## rhombohedral Y2Co3Zn14 (R-3m), double counting: fixed, kelvin: 600
PBEsol+DMFT at 600 K with a fixed double counting results
smaller of the magnetic-ion shares of the valence and conduction band edge states in DMFT, taken as 0 when no gap exists or a wide band sets it: 0.00 %

## monoclinic MnAlB3O7 (C2/m), double counting: following, bands: pbesol, kelvin: 600
PBEsol+DMFT at 600 K results
smaller of the magnetic-ion shares of the valence and conduction band edge states in DMFT, taken as 0 when no gap exists or a wide band sets it: 58 %

## Ba2Co5P4 (C2/m)
r2SCAN+DMFT at 600 K with a fixed double counting results
smaller of the magnetic-ion shares of the valence and conduction band edge states in DMFT, taken as 0 when no gap exists or a wide band sets it: 0.00 %

## Mn2CN (P-6m2), double counting: fixed, bands: pbesol, kelvin: 600
PBEsol+DMFT at 600 K with a fixed double counting results
smaller of the magnetic-ion shares of the valence and conduction band edge states in DMFT, taken as 0 when no gap exists or a wide band sets it: 0.00 %
average long-lived magnetic moment of the Mn atoms from DMFT: 0.61 μ_B